According to HSE06 with spin–orbit coupling, n-type carriers in ordered SnTe0.25Se0.5S0.25 (P2/m) has a Seebeck coefficient S at T = 600 K and doping concentration 1e+18 cm⁻³ of -33 μV K⁻¹, a Seebeck coefficient S at T = 600 K and doping concentration 1e+19 cm⁻³ of -42 μV K⁻¹, a Seebeck coefficient S at T = 600 K and doping concentration 1e+20 cm⁻³ of -67 μV K⁻¹ and a Seebeck coefficient S at T = 600 K and doping concentration 1e+21 cm⁻³ of -53 μV K⁻¹.
According to HSE06 with spin–orbit coupling, n-type carriers in wurtz-stannite AgCd2GaSe4 has a Seebeck coefficient S at T = 600 K and doping concentration 1e+18 cm⁻³ of -314 μV K⁻¹, a Seebeck coefficient S at T = 600 K and doping concentration 1e+19 cm⁻³ of -139 μV K⁻¹ and a Seebeck coefficient S at T = 600 K and doping concentration 1e+20 cm⁻³ of -42 μV K⁻¹.
According to r2SCAN with spin–orbit coupling, n-type carriers in Cu1 K2 Se4 V1 (Fddd) (remark: The undoped crystal's own electrons and holes change the coefficient by 10 μV/K or more up to 10¹⁹ per cm³ at 900 K, and the second set's often at heavier doping and lower temperature too. Those values hang on the gap, and on giving electrons and holes the same relaxation time. r2SCAN usually makes a gap too narrow. HSE06 gives these bands a gap of 1.89 eV) has a Seebeck coefficient S at T = 600 K and doping concentration 1e+18 cm⁻³ of -733 μV K⁻¹, a Seebeck coefficient S at T = 600 K and doping concentration 1e+19 cm⁻³ of -535 μV K⁻¹, a Seebeck coefficient S at T = 600 K and doping concentration 1e+20 cm⁻³ of -338 μV K⁻¹ and a Seebeck coefficient S at T = 600 K and doping concentration 1e+21 cm⁻³ of -147 μV K⁻¹.
At the r2SCAN with spin–orbit coupling level, hole carriers in Cd1 F7 Rb1 Zr1 (Cmcm) (remark: The holes are so heavy that they may hop rather than move in bands, which the calculation assumes) shows a Seebeck coefficient S at T = 600 K and doping concentration 1e+18 cm⁻³ of 811 μV K⁻¹, a Seebeck coefficient S at T = 600 K and doping concentration 1e+19 cm⁻³ of 613 μV K⁻¹, a Seebeck coefficient S at T = 600 K and doping concentration 1e+20 cm⁻³ of 414 μV K⁻¹ and a Seebeck coefficient S at T = 600 K and doping concentration 1e+21 cm⁻³ of 210 μV K⁻¹.
At the HSE06 with spin–orbit coupling level, hole carriers in Cl1 O4 Tl1 (Pnma) shows a Seebeck coefficient S at T = 600 K and doping concentration 1e+18 cm⁻³ of 706 μV K⁻¹, a Seebeck coefficient S at T = 600 K and doping concentration 1e+19 cm⁻³ of 508 μV K⁻¹, a Seebeck coefficient S at T = 600 K and doping concentration 1e+20 cm⁻³ of 312 μV K⁻¹ and a Seebeck coefficient S at T = 600 K and doping concentration 1e+21 cm⁻³ of 138 μV K⁻¹.
According to HSE06 with spin–orbit coupling, electrons in Sr2ZnAs2 (Cmc21) has a Seebeck coefficient S at T = 600 K and doping concentration 1e+18 cm⁻³ of -365 μV K⁻¹, a Seebeck coefficient S at T = 600 K and doping concentration 1e+19 cm⁻³ of -191 μV K⁻¹ and a Seebeck coefficient S at T = 600 K and doping concentration 1e+20 cm⁻³ of -104 μV K⁻¹.
At the r2SCAN with spin–orbit coupling level, hole carriers in Ca1 Cd1 Ge1 (P-62m) (remark: The undoped crystal's own electrons and holes change the coefficient by 10 μV/K or more up to 10²⁰ per cm³ at 300 K, up to 10²⁰ at 600 K and up to 10²⁰ at 900 K, and the second set's often at heavier doping and lower temperature too. Those values, of which some even have their sign reversed, hang on the overlap, and on giving electrons and holes the same relaxation time. r2SCAN can close a real gap. HSE06 gives these bands no gap) shows a Seebeck coefficient S at T = 600 K and doping concentration 1e+18 cm⁻³ of -65 μV K⁻¹, a Seebeck coefficient S at T = 600 K and doping concentration 1e+19 cm⁻³ of -61 μV K⁻¹, a Seebeck coefficient S at T = 600 K and doping concentration 1e+20 cm⁻³ of -19 μV K⁻¹ and a Seebeck coefficient S at T = 600 K and doping concentration 1e+21 cm⁻³ of 42 μV K⁻¹.
According to r2SCAN with spin–orbit coupling, n-type carriers in I4 Rb2 Zn1 (P2_1/m) has a Seebeck coefficient S at T = 600 K and doping concentration 1e+18 cm⁻³ of -541 μV K⁻¹, a Seebeck coefficient S at T = 600 K and doping concentration 1e+19 cm⁻³ of -346 μV K⁻¹, a Seebeck coefficient S at T = 600 K and doping concentration 1e+20 cm⁻³ of -174 μV K⁻¹ and a Seebeck coefficient S at T = 600 K and doping concentration 1e+21 cm⁻³ of -35 μV K⁻¹.
At the HSE06 with spin–orbit coupling level, n-type carriers in Cu2 Ge1 S2 Te2 Zn1 (C2) shows a Seebeck coefficient S at T = 600 K and doping concentration 1e+18 cm⁻³ of -497 μV K⁻¹, a Seebeck coefficient S at T = 600 K and doping concentration 1e+19 cm⁻³ of -304 μV K⁻¹, a Seebeck coefficient S at T = 600 K and doping concentration 1e+20 cm⁻³ of -136 μV K⁻¹ and a Seebeck coefficient S at T = 600 K and doping concentration 1e+21 cm⁻³ of -47 μV K⁻¹.
According to HSE06 with spin–orbit coupling, hole carriers in I2 Mg1 O6 (P2_1) (remark: The holes are so heavy that they may hop rather than move in bands, which the calculation assumes) has a Seebeck coefficient S at T = 600 K and doping concentration 1e+18 cm⁻³ of 813 μV K⁻¹, a Seebeck coefficient S at T = 600 K and doping concentration 1e+19 cm⁻³ of 614 μV K⁻¹, a Seebeck coefficient S at T = 600 K and doping concentration 1e+20 cm⁻³ of 416 μV K⁻¹ and a Seebeck coefficient S at T = 600 K and doping concentration 1e+21 cm⁻³ of 222 μV K⁻¹.
According to r2SCAN with spin–orbit coupling, electrons in BiScO4 (Cmmm) (remark: The undoped crystal's own electrons and holes change the coefficient by 10 μV/K or more up to 10¹⁸ per cm³ at 900 K, and the second set's often at heavier doping and lower temperature too. Those values hang on the gap, and on giving electrons and holes the same relaxation time. r2SCAN usually makes a gap too narrow. HSE06 gives these bands a gap of 1.80 eV) has a Seebeck coefficient S at T = 600 K and doping concentration 1e+18 cm⁻³ of -420 μV K⁻¹, a Seebeck coefficient S at T = 600 K and doping concentration 1e+19 cm⁻³ of -230 μV K⁻¹ and a Seebeck coefficient S at T = 600 K and doping concentration 1e+20 cm⁻³ of -84 μV K⁻¹.
According to r2SCAN with spin–orbit coupling, holes in CsLiSO3·2H2O (Cm) has a Seebeck coefficient S at T = 600 K and doping concentration 1e+18 cm⁻³ of 788 μV K⁻¹, a Seebeck coefficient S at T = 600 K and doping concentration 1e+19 cm⁻³ of 590 μV K⁻¹, a Seebeck coefficient S at T = 600 K and doping concentration 1e+20 cm⁻³ of 391 μV K⁻¹ and a Seebeck coefficient S at T = 600 K and doping concentration 1e+21 cm⁻³ of 191 μV K⁻¹.
According to r2SCAN with spin–orbit coupling, holes in K2GeAs2 (Ibam) (remark: The undoped crystal's own electrons and holes change the coefficient by 10 μV/K or more up to 10¹⁸ per cm³ at 900 K, and the second set's often at heavier doping and lower temperature too. Those values hang on the gap, and on giving electrons and holes the same relaxation time. r2SCAN usually makes a gap too narrow. HSE06 gives these bands a gap of 1.58 eV) has a Seebeck coefficient S at T = 600 K and doping concentration 1e+18 cm⁻³ of 673 μV K⁻¹, a Seebeck coefficient S at T = 600 K and doping concentration 1e+19 cm⁻³ of 475 μV K⁻¹, a Seebeck coefficient S at T = 600 K and doping concentration 1e+20 cm⁻³ of 281 μV K⁻¹ and a Seebeck coefficient S at T = 600 K and doping concentration 1e+21 cm⁻³ of 108 μV K⁻¹.
At the HSE06 with spin–orbit coupling level, hole carriers in Ag1 F4 K1 (I4/mcm) shows a Seebeck coefficient S at T = 600 K and doping concentration 1e+18 cm⁻³ of 812 μV K⁻¹, a Seebeck coefficient S at T = 600 K and doping concentration 1e+19 cm⁻³ of 614 μV K⁻¹, a Seebeck coefficient S at T = 600 K and doping concentration 1e+20 cm⁻³ of 416 μV K⁻¹ and a Seebeck coefficient S at T = 600 K and doping concentration 1e+21 cm⁻³ of 225 μV K⁻¹.
At the r2SCAN with spin–orbit coupling level, hole carriers in Ag1 Al1 O8 S2 (C2/m) (remark: The holes are so heavy that they may hop rather than move in bands, which the calculation assumes) shows a Seebeck coefficient S at T = 600 K and doping concentration 1e+18 cm⁻³ of 799 μV K⁻¹, a Seebeck coefficient S at T = 600 K and doping concentration 1e+19 cm⁻³ of 600 μV K⁻¹, a Seebeck coefficient S at T = 600 K and doping concentration 1e+20 cm⁻³ of 402 μV K⁻¹ and a Seebeck coefficient S at T = 600 K and doping concentration 1e+21 cm⁻³ of 200 μV K⁻¹.
According to r2SCAN with spin–orbit coupling, n-type carriers in As1 Ga1 O6 Zn2 (C2/c) has a Seebeck coefficient S at T = 600 K and doping concentration 1e+18 cm⁻³ of -414 μV K⁻¹, a Seebeck coefficient S at T = 600 K and doping concentration 1e+19 cm⁻³ of -223 μV K⁻¹ and a Seebeck coefficient S at T = 600 K and doping concentration 1e+20 cm⁻³ of -76 μV K⁻¹.
At the r2SCAN with spin–orbit coupling level, hole carriers in C6H15NO8 (P2_1) (remark: The holes are so heavy that they may hop rather than move in bands, which the calculation assumes) shows a Seebeck coefficient S at T = 600 K and doping concentration 1e+18 cm⁻³ of 796 μV K⁻¹, a Seebeck coefficient S at T = 600 K and doping concentration 1e+19 cm⁻³ of 597 μV K⁻¹, a Seebeck coefficient S at T = 600 K and doping concentration 1e+20 cm⁻³ of 398 μV K⁻¹ and a Seebeck coefficient S at T = 600 K and doping concentration 1e+21 cm⁻³ of 196 μV K⁻¹.
At the HSE06 with spin–orbit coupling level, n-type carriers in alpha-Zn3(PO4)2 (C2/c) shows a Seebeck coefficient S at T = 600 K and doping concentration 1e+18 cm⁻³ of -482 μV K⁻¹, a Seebeck coefficient S at T = 600 K and doping concentration 1e+19 cm⁻³ of -287 μV K⁻¹ and a Seebeck coefficient S at T = 600 K and doping concentration 1e+20 cm⁻³ of -117 μV K⁻¹.
At the r2SCAN with spin–orbit coupling level, hole carriers in Lu3 Nb1 O7 (P-1) shows a Seebeck coefficient S at T = 600 K and doping concentration 1e+18 cm⁻³ of 758 μV K⁻¹, a Seebeck coefficient S at T = 600 K and doping concentration 1e+19 cm⁻³ of 560 μV K⁻¹, a Seebeck coefficient S at T = 600 K and doping concentration 1e+20 cm⁻³ of 362 μV K⁻¹ and a Seebeck coefficient S at T = 600 K and doping concentration 1e+21 cm⁻³ of 173 μV K⁻¹.
According to r2SCAN with spin–orbit coupling, n-type carriers in C3 Ga1 N1 Si3 (Pm) has a Seebeck coefficient S at T = 600 K and doping concentration 1e+18 cm⁻³ of -534 μV K⁻¹, a Seebeck coefficient S at T = 600 K and doping concentration 1e+19 cm⁻³ of -337 μV K⁻¹, a Seebeck coefficient S at T = 600 K and doping concentration 1e+20 cm⁻³ of -156 μV K⁻¹ and a Seebeck coefficient S at T = 600 K and doping concentration 1e+21 cm⁻³ of -69 μV K⁻¹.
At the r2SCAN with spin–orbit coupling level, n-type carriers in O7 P2 Pd2 (C2/c) (remark: The undoped crystal's own electrons and holes change the coefficient by 10 μV/K or more up to 10¹⁸ per cm³ at 900 K, and the second set's often at heavier doping and lower temperature too. Those values hang on the gap, and on giving electrons and holes the same relaxation time. r2SCAN usually makes a gap too narrow. HSE06 gives these bands a gap of 2.85 eV) shows a Seebeck coefficient S at T = 600 K and doping concentration 1e+18 cm⁻³ of -721 μV K⁻¹, a Seebeck coefficient S at T = 600 K and doping concentration 1e+19 cm⁻³ of -523 μV K⁻¹, a Seebeck coefficient S at T = 600 K and doping concentration 1e+20 cm⁻³ of -328 μV K⁻¹ and a Seebeck coefficient S at T = 600 K and doping concentration 1e+21 cm⁻³ of -151 μV K⁻¹.
At the r2SCAN with spin–orbit coupling level, hole carriers in K1 Na1 O3 Ti1 (C2/c) shows a Seebeck coefficient S at T = 600 K and doping concentration 1e+18 cm⁻³ of 761 μV K⁻¹, a Seebeck coefficient S at T = 600 K and doping concentration 1e+19 cm⁻³ of 563 μV K⁻¹, a Seebeck coefficient S at T = 600 K and doping concentration 1e+20 cm⁻³ of 366 μV K⁻¹ and a Seebeck coefficient S at T = 600 K and doping concentration 1e+21 cm⁻³ of 184 μV K⁻¹.
According to r2SCAN with spin–orbit coupling, hole carriers in Ag1 As1 F6 Se3 (C2/m) has a Seebeck coefficient S at T = 600 K and doping concentration 1e+18 cm⁻³ of 745 μV K⁻¹, a Seebeck coefficient S at T = 600 K and doping concentration 1e+19 cm⁻³ of 547 μV K⁻¹, a Seebeck coefficient S at T = 600 K and doping concentration 1e+20 cm⁻³ of 349 μV K⁻¹ and a Seebeck coefficient S at T = 600 K and doping concentration 1e+21 cm⁻³ of 161 μV K⁻¹.
According to HSE06 with spin–orbit coupling, hole carriers in Al1 H4 Th2 (I4/mcm) has a Seebeck coefficient S at T = 600 K and doping concentration 1e+18 cm⁻³ of 7 μV K⁻¹, a Seebeck coefficient S at T = 600 K and doping concentration 1e+19 cm⁻³ of 7 μV K⁻¹, a Seebeck coefficient S at T = 600 K and doping concentration 1e+20 cm⁻³ of 7 μV K⁻¹ and a Seebeck coefficient S at T = 600 K and doping concentration 1e+21 cm⁻³ of 7 μV K⁻¹.
According to HSE06 with spin–orbit coupling, hole carriers in O20 Sn9 Ti1 (C2/m) has a Seebeck coefficient S at T = 600 K and doping concentration 1e+18 cm⁻³ of 637 μV K⁻¹, a Seebeck coefficient S at T = 600 K and doping concentration 1e+19 cm⁻³ of 440 μV K⁻¹, a Seebeck coefficient S at T = 600 K and doping concentration 1e+20 cm⁻³ of 246 μV K⁻¹ and a Seebeck coefficient S at T = 600 K and doping concentration 1e+21 cm⁻³ of 80 μV K⁻¹.
According to HSE06 with spin–orbit coupling, n-type carriers in delta-Y2S3 has a Seebeck coefficient S at T = 600 K and doping concentration 1e+18 cm⁻³ of -546 μV K⁻¹, a Seebeck coefficient S at T = 600 K and doping concentration 1e+19 cm⁻³ of -349 μV K⁻¹, a Seebeck coefficient S at T = 600 K and doping concentration 1e+20 cm⁻³ of -167 μV K⁻¹ and a Seebeck coefficient S at T = 600 K and doping concentration 1e+21 cm⁻³ of -45 μV K⁻¹.
According to r2SCAN with spin–orbit coupling, n-type carriers in Ge3 S4 Sr1 (Pm) (remark: The undoped crystal's own electrons and holes change the coefficient by 10 μV/K or more up to 10¹⁸ per cm³ at 900 K, and the second set's often at heavier doping and lower temperature too. Those values hang on the gap, and on giving electrons and holes the same relaxation time. r2SCAN usually makes a gap too narrow. HSE06 gives these bands a gap of 1.19 eV) has a Seebeck coefficient S at T = 600 K and doping concentration 1e+18 cm⁻³ of -492 μV K⁻¹, a Seebeck coefficient S at T = 600 K and doping concentration 1e+19 cm⁻³ of -295 μV K⁻¹ and a Seebeck coefficient S at T = 600 K and doping concentration 1e+20 cm⁻³ of -108 μV K⁻¹.
According to r2SCAN with spin–orbit coupling, electrons in AgPb2Br5 (C2/c) has a Seebeck coefficient S at T = 600 K and doping concentration 1e+18 cm⁻³ of -703 μV K⁻¹, a Seebeck coefficient S at T = 600 K and doping concentration 1e+19 cm⁻³ of -504 μV K⁻¹, a Seebeck coefficient S at T = 600 K and doping concentration 1e+20 cm⁻³ of -306 μV K⁻¹ and a Seebeck coefficient S at T = 600 K and doping concentration 1e+21 cm⁻³ of -109 μV K⁻¹.
At the HSE06 with spin–orbit coupling level, n-type carriers in O4 Sn1 Zr1 (C2/c) shows a Seebeck coefficient S at T = 600 K and doping concentration 1e+18 cm⁻³ of -571 μV K⁻¹, a Seebeck coefficient S at T = 600 K and doping concentration 1e+19 cm⁻³ of -377 μV K⁻¹, a Seebeck coefficient S at T = 600 K and doping concentration 1e+20 cm⁻³ of -209 μV K⁻¹ and a Seebeck coefficient S at T = 600 K and doping concentration 1e+21 cm⁻³ of -91 μV K⁻¹.
At the HSE06 with spin–orbit coupling level, hole carriers in Ba1 Ga2 Ge1 Se6 (P1) shows a Seebeck coefficient S at T = 600 K and doping concentration 1e+18 cm⁻³ of 671 μV K⁻¹, a Seebeck coefficient S at T = 600 K and doping concentration 1e+19 cm⁻³ of 474 μV K⁻¹, a Seebeck coefficient S at T = 600 K and doping concentration 1e+20 cm⁻³ of 288 μV K⁻¹ and a Seebeck coefficient S at T = 600 K and doping concentration 1e+21 cm⁻³ of 137 μV K⁻¹.
At the r2SCAN with spin–orbit coupling level, hole carriers in Cl1 H2 Lu1 O2 (P2_1/m) shows a Seebeck coefficient S at T = 600 K and doping concentration 1e+18 cm⁻³ of 704 μV K⁻¹, a Seebeck coefficient S at T = 600 K and doping concentration 1e+19 cm⁻³ of 506 μV K⁻¹, a Seebeck coefficient S at T = 600 K and doping concentration 1e+20 cm⁻³ of 312 μV K⁻¹ and a Seebeck coefficient S at T = 600 K and doping concentration 1e+21 cm⁻³ of 145 μV K⁻¹.
According to r2SCAN with spin–orbit coupling, n-type carriers in F2 Ge2 O1 (C2/m) has a Seebeck coefficient S at T = 600 K and doping concentration 1e+18 cm⁻³ of -733 μV K⁻¹, a Seebeck coefficient S at T = 600 K and doping concentration 1e+19 cm⁻³ of -534 μV K⁻¹, a Seebeck coefficient S at T = 600 K and doping concentration 1e+20 cm⁻³ of -338 μV K⁻¹ and a Seebeck coefficient S at T = 600 K and doping concentration 1e+21 cm⁻³ of -157 μV K⁻¹.